Ti4C3N [Cmmm] by r2SCAN => average volume per atom 10 A^3/atom
AgCu<sub>7</sub> [Fm-3m, cubic] by PET-OMat-S (machine-learned potential) => frequency of the lowest Γ-point optical mode (negative values denote imaginary frequencies) 85.79 cm-1
WTi [P4<sub>2</sub>/mmc, tetragonal] by HSE06 => average DOS within approximately ±0.2 eV of the Fermi level 0.677 states/eV per atom
PtCd<sub>5</sub> [P-62m, hexagonal] by PBEsol => c-axis resistivity–mean free path product 10.39 10⁻¹⁶ Ω m²